Simulation summary

B3LYP-D4/C-PCM run on the first intermediate in the aqueous cleavage of the Ge-Se bond of GeH2(OH)-SeGeH3 (a cluster model of GeSe) by acid hydrolysis with H3O⁺, 3 further explicit waters, etchant at 1 mol/L, associative path; at this point: with the bond whole finished: Ge-Se distance (bond to the leaving group) = 2.486 Å